Simulation summary

MACE-MPA-0 (machine-learned potential) gives α-quartz SiO2 a ΔE (vs. P43212 phase) of 8.87 meV per atom. GFN1-xTB (tight binding) predicts that diamond-cubic Ge (Fd-3m, #227) has a ΔE (vs. P43212 phase) of -149.9 meV per atom.